Computed values

With r²SCAN, we obtain for intermetallic CrRuIrGa in R3m (-2% [1-100] uniaxial strain) a strain-induced change in total energy of 6.609 meV atom⁻¹ and a uniaxial stress σ (positive in tension) of -7.979 GPa. With rigid-ion Morse (force field), we obtain for B3 zinc monoxide (under +2.25% shear between [110] and [001]) a strain-induced change in total energy of 1.269 meV atom⁻¹ and a τ of 1.552 GPa. Calculations on the nickel aluminum telluride Ni6AlTe2 in I4mm (+3% [001] uniaxial strain) with PET-OMat-S (machine-learned potential) yield a strain-induced change in total energy of 2.998 meV atom⁻¹ and a uniaxial stress σ (positive in tension) of 2.281 GPa. Calculations on L12 Fe3Ge ((001) plane strained biaxially by +2%) with MACE-MPA-0 (machine-learned potential) yield a strain-induced change in total energy of 3.270 meV atom⁻¹ and a mean biaxial stress (tension positive) of 1.775 GPa. Calculations on the silver aluminum gallium telluride Ag4Al3GaTe8 in Cm (-3% [001] uniaxial strain) with SevenNet-l3i5 (machine-learned potential) yield a strain-induced change in total energy of 3.172 meV atom⁻¹ and a uniaxial stress σ (positive in tension) of -1.067 GPa. Calculations on Cu2CdHfSe4 in I-42m (+0.5% uniaxial strain along [001]) with PBEsol yield a strain-induced change in total energy of 0.045 meV atom⁻¹ and a uniaxial stress σ (positive in tension) of 0.156 GPa. Calculations on RbBrCl2 in R-3m (+1% biaxial strain in the (0001) plane) with PET-OMAD-S (machine-learned potential) yield a strain-induced change in total energy of 0.505 meV atom⁻¹ and a mean biaxial stress (tension positive) of 0.263 GPa. Calculations on Nb3CoNi2Si3 in P3m1 (+1% biaxial strain in the (0001) plane) with PET-OMat-S (machine-learned potential) yield a strain-induced change in total energy of 1.422 meV atom⁻¹ and a mean biaxial stress (tension positive) of 1.465 GPa. Calculations on Pt2K2RbCsTe4 in C2 ((010) plane strained biaxially by -0.5%) with PBEsol yield a strain-induced change in total energy of 0.353 meV atom⁻¹ and a mean biaxial stress (tension positive) of -0.336 GPa. With r²SCAN, we obtain for In5P2As3 in I-4m2 (+1.6% biaxial strain in the (110) plane, other dimensions held) a strain-induced change in total energy of 5.684 meV atom⁻¹ and a mean biaxial stress (tension positive) of 2.038 GPa. With MACE-MPA-0 (machine-learned potential), we obtain for neptunium disilicide in C2/c ((001) plane strained biaxially by +4.5%) a strain-induced change in total energy of 34.54 meV atom⁻¹ and a mean biaxial stress (tension positive) of 6.262 GPa. Calculations on AlB3As4 in R3m (+2% uniaxial strain along [1-100]) with MACE-MPA-0 (machine-learned potential) yield a strain-induced change in total energy of 2.276 meV atom⁻¹ and a uniaxial stress σ (positive in tension) of 2.297 GPa.